Computed values

Within PBEsol ΔSCF on r²SCAN+rVV10 geometries, a surface Ti atom (bonded to 5 N, and to C of the adsorbate; level with the adsorbate-free surface's top heavy atom; one of 2 alike) beside intact adsorbed hexafluorobutadiene on clean (100)-oriented TiN surface (coverage 0.86 per nm²) (remark: its lab check passed, but had no case like this; partly dissociated, with a bond stretched by over 18%; its calibration, in a metal, may not carry over; at best metastable, as a reacted form is lower) is found to have a Ti 2p3/2 core-electron binding energy (CEBE) from E_F on a scale anchored to one measured line of 454.86 eV.